crystal; space group; case; functional; result
hexagonal Sc₂CuGeN₄; P6̄m2, #187; -; PBE; mean density of states in a window of roughly ±0.2 eV centred on E_F 0.444 states/eV per atom
zirconium diselenide; -; two-dimensional (2D) nanosheet, at the lattice parameters of TiSe₂; PBEsol; mean density of states in a window of roughly ±0.2 eV centred on E_F 0.288 states/eV per atom
niobium disulfide; -; two-dimensional (2D) nanosheet; revPBE; "mean density of states in a window of roughly ±0.2 eV centred on E_F 0.908 states/eV per atom; mean in-plane stiffness (2D Young's modulus) 86.87 N/m"
hexagonal Cr₂CN; P6̄m2, #187; +2.4% biaxial strain parallel to (101̄0); revPBE; mean density of states in a window of roughly ±0.2 eV centred on E_F 0.491 states/eV per atom
cubic TiPdAgGa; F4̄3m, #216; -; SCAN; "mean density of states in a window of roughly ±0.2 eV centred on E_F 0.543 states/eV per atom; average Fermi velocity 3.260 10⁵ m/s"
PdNi3SiGe3; Pm; -; PBEsol; mean density of states in a window of roughly ±0.2 eV centred on E_F 0.306 states/eV per atom
IrAsI; -; two-dimensional (2D) nanosheet, ε_biax = +1.5% in plane; PBEsol; mean density of states in a window of roughly ±0.2 eV centred on E_F 0.846 states/eV per atom
Pd4Se; P-421c; +0.5% uniaxial strain along [001]; PBEsol; "mean density of states in a window of roughly ±0.2 eV centred on E_F 0.459 states/eV per atom; E_strain 0.070 meV per atom; σ_uniaxial (tensile > 0) 0.405 GPa"